DFT results

Q: What does r2SCAN+rVV10 give for Nb3I7Cl (P3m1, no. 156)?
A: The principal EFG component V_zz at the Nb site is -2.66 ×10²¹ V/m², the electric field gradient asymmetry η at the niobium nucleus is 0.67, the size of the Nb NMR quadrupolar coupling C_Q is 20.6 MHz, the max. NQR freq. (Nb) is 3.31 MHz, the principal EFG component V_zz at the Cl site is 0.61 ×10²¹ V/m² and the electric field gradient asymmetry η at the chlorine nucleus is 0.00.